- MgSc2C2 in P-6m2, +0.5% biaxial strain in the (0001) plane: AM05 energy relative to the unstrained cell 0.522 meV/atom, mean in-plane stress, positive in tension 1.204 GPa
- TiNbRu2 in Fm-3m: r2SCAN meta-GGA volume 15.1 Å³ per atom
- Li7TaO6 in R3, +4.5% uniaxial strain along [0001]: DFT-LDA mean transverse strain -1.195 %
- monoclinic ZnHg3S4 in #8: Stillinger-Weber (force field) shear modulus (Hill average) 22.28 GPa, Young's modulus (Hill average) 60.31 GPa
- Ta2Nb3C5 in Immm: r2SCAN meta-GGA (remark: doubtful) density of states within about 0.2 eV of the Fermi level 0.327 states/eV per atom
- orthorhombic CsB2C6 in #38, +1.6% uniaxial strain along [010], other dimensions held: DFT (PBE) (remark: doubtful) energy relative to the unstrained cell 2.937 meV/atom
- monoclinic GeSi2N4 in #11, at 15 GPa: rSCAN calculated smallest direct gap 4.956 eV
- monoclinic Ga2AlSb3 in #8: PET-OMat-S (machine-learned potential) formation energy -0.14 eV per atom
- tetragonal Ba2CaWS6 in #87, +1% biaxial strain in the (100) plane: HSE06@PBE calculated smallest direct gap 1.326 eV
- Al3P2As in P3m1, -1.5% uniaxial strain along [0001]: GFN1-xTB (tight binding) lowest optical phonon at the zone centre (negative if imaginary) 58.99 cm⁻¹
- monoclinic Ge3C in #8: DFT (PBE) formation energy 0.46 eV per atom
- trigonal Ag2CuSn in #156: MACE-MPA-0 (machine-learned potential) formation energy 0.15 eV per atom
- trigonal TaC (tantalum carbide) in #156, at 4.5 GPa: DFT (PBE) (remark: doubtful) lattice constant c 13.37 Å
- MgAl2HfO6 in P4/mmm: r2SCAN+rVV10 (remark: doubtful) mean electron effective mass 0.69 electron masses
- WHfSe4 in P3m1: DFT-LDA density of states within about 0.2 eV of the Fermi level 0.299 states/eV per atom
- tetragonal La2NiZnSb4 in #115, -1.6% biaxial strain in the (110) plane: DFT (PBEsol) strain normal to the (110) plane 1.267 %